Simulation summary

Q: What does r2SCAN+rVV10 give for Y2GeI2 (space group P3m1)?
A: The formation energy is -1.38 eV atom⁻¹.

Task: estimate the HSE06 result for rubidium scandium arsenide (Rb₃ScAs₂) (space group Ibam).
Answer: calculated direct band gap 1.27 eV

Task: estimate the PBEsol result for the Si(111) surface with 2/3 ML Br and 1/3 ML CN (remark: counted from the hydrogen-terminated face).
Answer: induced surface stress Δσ_s -0.299 N/m

Task: estimate the PBEsol result for ⅔ Cl + ⅓ H on Ge(111) at +0.5% strain.
Answer: grafting energy (ΔE_graft) -0.333 eV per site

Task: estimate the r2SCAN+rVV10 result for HgAs₂O₃ (space group P6/mmm).
Answer: V/N 21.6 Å³/atom

Q: What does the study of a defect (r2SCAN, against HSE06's band edges) give for a Be dopant on an Al site (Be(Al)) in rhombohedral perovskite BiAlO₃?
A: The energy of formation of the defect with the Fermi energy at the gap centre, in the growth limit that favours it is 0.87 eV.

Q: What does r2SCAN give for phosphorus-doped GaSe with a dopant concentration of 10^20.5 cm⁻³, annealed at 500 °C after growth at 500 °C, an anion share of 1 and a hydrogen partial pressure of 10^0 bar?
A: The log10 of the hole concentration in cm⁻³ is 20.07 and the supersaturation of the dopant is 0.517 eV.

Task: estimate the r2SCAN+rVV10 result for the (110) face of Li₅Pd₈Pb₃ intermetallic (space group Pm3̄m).
Answer: surface energy per unit area 1.05 J m⁻²

Task: estimate the r2SCAN result for Li₄Ca₃Si₂N₆ (space group C2/m).
Answer: formation energy -1.15 eV atom⁻¹

Q: What does r2SCAN give for Mo₅Si₂N₈ (space group P6̄m2)?
A: The V/N is 10.6 Å³/atom.

Q: What does DD-r2SCANH with spin-orbit coupling give for Na2PdF4 (space group P21/c)?
A: The calculated electronic band gap is 6.75 eV.

Q: What does r2SCAN+rVV10 give for barium zinc bismuth antimonide (BaZnBiSb) (space group I4/mmm)?
A: The net magnetization is 0.00 μB/atom.

Q: What does r2SCAN give for H in an interstitial position (Hᵢ) in MgPd₅ intermetallic (space group P4/mmm)?
A: The single-atom hydrogen binding energy in the host is 0.40 eV, the relaxation volume Ω_rel of an interstitial hydrogen atom is 2.7 Å³ and the ΔM_tot of the cell on adding one H atom is 0.00 Bohr magnetons.

Task: estimate the PBE result for Ca₃Ni₅In intermetallic (space group P3̄m1).
Answer: crystallographic density D_x 5.64 g/cm3, decomposition energy ΔE_d (compound minus competing phases) 42 meV per atom, cohesive energy 3.74 eV atom⁻¹ and electronic density of states at the Fermi level N(E_F) 0.56 per eV per atom

Task: estimate the HSE06 result for Rb2Ti2O5 (space group C2/m).
Answer: calculated electronic band gap 5.16 eV

Q: What does r2SCAN+rVV10 give for platinum gallium phosphide (Pt₅GaP) (space group P4/mmm)?
A: The crystallographic density D_x is 17.12 g/cm3, the decomposition energy ΔE_d (compound minus competing phases) is -13 meV per atom, the cohesive energy is 5.81 eV atom⁻¹ and the electronic density of states at the Fermi level N(E_F) is 0.14 per eV per atom.

Task: estimate the r2SCAN+rVV10 result for Cs₂GeCl₆ (space group Fm3̄m).
Answer: crystallographic density D_x 3.50 g/cm3, decomposition energy ΔE_d (compound minus competing phases) -62 meV per atom and cohesive energy 3.24 eV atom⁻¹
As measured, it has a density of 3.45 g/cm³ ((NH4)2PtCl6 type, single crystal).

Task: estimate the r2SCAN+rVV10 result for the (100) face of Au₂InGa₂Sn intermetallic (space group P4̄m2).
Answer: work function 4.45 eV

Q: What does r2SCAN give for ZnTe, doped with 10^18.35 cm⁻³ As, grown at 950 °C with anion share 0.25 (remark: in holes, at the solubility limit)?
A: The log10 of the doping limit per cubic centimeter is 20.41.

Q: What does PBE give for LaRu4B4 (space group P42/n)?
A: The crystallographic density D_x is 8.45 g/cm3, the decomposition energy ΔE_d (compound minus competing phases) is -41 meV per atom, the cohesive energy is 6.72 eV atom⁻¹ and the electronic density of states at the Fermi level N(E_F) is 0.79 per eV per atom.

Task: estimate the r2SCAN result for calcium cerium bismuth oxide (CaCeBi₂O₆) (space group P1̄).
Answer: decomposition energy ΔE_d (compound minus competing phases) 62 meV per atom

Task: estimate the r2SCAN result for H in an interstitial position (Hᵢ) in iridium tin boride (Ir₆Sn₅B₂) (space group P6̄2m).
Answer: single-atom hydrogen binding energy in the host -0.77 eV, relaxation volume Ω_rel of an interstitial hydrogen atom 7.0 Å³ and ΔM_tot of the cell on adding one H atom 0.00 Bohr magnetons

Task: estimate the r2SCAN result for Nd4PO4Cl (space group P-3m1).
Answer: V/N 19.5 Å³/atom

Task: estimate the r2SCAN result for lutetium nickel boride (Lu₃Ni₇B₂) (space group P6₃/mmc).
Answer: V/N 12.6 Å³/atom

Q: What does r2SCAN give for LiLu₂CCl₂ (space group P3̄m1)?
A: The crystallographic density D_x is 7.03 g/cm3, the decomposition energy ΔE_d (compound minus competing phases) is 28 meV per atom, the cohesive energy is 4.96 eV atom⁻¹ and the electronic density of states at the Fermi level N(E_F) is 0.23 per eV per atom.

Task: estimate the r2SCAN result for DyOs₂SiC (space group Cmcm) (remark: 4f moments left out).
Answer: net magnetization 0.00 μB/atom

Task: estimate the r2SCAN result for P solute in (001)-oriented Si (+3% strain) in contact with As at Δμ = 0 eV.
Answer: potential for clearing -0.896 eV, mean value of the surface stress 2.00 N/m, distance to the nearest boundary in the phase diagram 0.83 eV and ΔE_seg -0.301 eV

Q: What does r2SCAN+rVV10 give for ordered Cd₀.₆Zn₀.₄Cl₂ (space group R3̄m)?
A: The energy per unit area required to peel a layer from the bulk is 10.3 meV/Å^2.

Q: What does r2SCAN give for BaSrPdAg intermetallic (space group Pmmn)?
A: The net magnetization is 0.00 μB/atom.

Task: estimate the HSE06 result for Al₂GeSiSe₆ (space group P1).
Answer: calculated direct band gap 2.63 eV

Q: What does r2SCAN give for the (110) surface of B2 TmMg (space group Pm-3m)?
A: The work function is 3.75 eV.

Task: estimate the r2SCAN+rVV10 result for the (101̄1) face of thorium nickel hydride (ThNi₂H₂) (space group P6/mmm) (no spin).
Answer: work function 3.72 eV